Simulation summary

With r2SCAN+rVV10, we obtain for TaGa2Al in I-4m2 a formation enthalpy of -0.3 eV/atom. Calculations on Mn2AsTe in Pna2_1, No. 33 with r2SCAN meta-GGA yield a formation enthalpy of -0.3 eV/atom. With r2SCAN meta-GGA, we obtain for K2SrTeI2 in Ibam, No. 72 a formation enthalpy of -1.8 eV/atom. Calculations on Sc3Ta2InB8Sb in P3m1, No. 156 with r2SCAN meta-GGA yield a formation enthalpy of -0.8 eV/atom. With r2SCAN+U, we obtain for Zn2Mn3O8 in P4332 a formation enthalpy of -1.8 eV/atom. With r2SCAN meta-GGA, we obtain for CaSb in P6_3/mmc, No. 194 a formation enthalpy of -1.1 eV/atom. Calculations on Sr2Mn2O4Se in Pnma, No. 62 with r2SCAN meta-GGA yield a formation enthalpy of -2.5 eV/atom. With r2SCAN meta-GGA, we obtain for CuTi15C6N10 in Im-3m, No. 229 (spin polarization neglected) a formation enthalpy of -1.4 eV/atom. Calculations on BaPt2O4 in P-1, No. 2 (spin polarization neglected) with r2SCAN meta-GGA yield a formation enthalpy of -1.4 eV/atom. With r2SCAN meta-GGA, we obtain for Sm4RhSn4 in C2/m, No. 12 a formation enthalpy of -0.9 eV/atom. With r2SCAN+rVV10, we obtain for BaGa2Te4 in Cccm, No. 66 a formation enthalpy of -0.9 eV/atom. Calculations on Li3VO4 (lithium orthovanadate) in I-42m, No. 121 with r2SCAN+rVV10 yield a formation enthalpy of -2.6 eV/atom. With HSE06 hybrid DFT, we obtain for NaBaHfSbO6 in P4/nmm a formation enthalpy of -2.5 eV/atom. With r2SCAN meta-GGA, we obtain for Ni2Pt3 in P-1, No. 2 a formation enthalpy of -0.1 eV/atom. Calculations on 1T-tantalum carbosulfide in P-3m1, No. 164 with r2SCAN meta-GGA yield a formation enthalpy of -1.1 eV/atom. With r2SCAN meta-GGA, we obtain for V3Ni10Zn in C2/m a formation enthalpy of -0.2 eV/atom. Calculations on V2RuOs2Te in I4/mmm with r2SCANh yield a formation enthalpy of -0.3 eV/atom. With r2SCAN+rVV10, we obtain for Zn3In2GaAs3Te3 in Pmm2, No. 25 a formation enthalpy of -0.4 eV/atom. With r2SCAN meta-GGA, we obtain for LuNi3B2 in P6/mmm, No. 191 a formation enthalpy of -0.5 eV/atom. With r2SCAN+rVV10, we obtain for In19Se18 in P-3m1, No. 164 a formation enthalpy of -0.6 eV/atom. With r2SCAN meta-GGA, we obtain for ZnGa2SiN4 in Pmn2_1, No. 31 a formation enthalpy of -0.8 eV/atom. With r2SCAN meta-GGA, we obtain for LiBeSb in F-43m, No. 216 a formation enthalpy of -0.3 eV/atom. With r2SCAN meta-GGA, we obtain for LaIrBr in P-3m1 a formation enthalpy of -1.5 eV/atom. With HSE06+D3, we obtain for CsMo2O4F5 in C2/c, No. 15 a formation enthalpy of -2.4 eV/atom.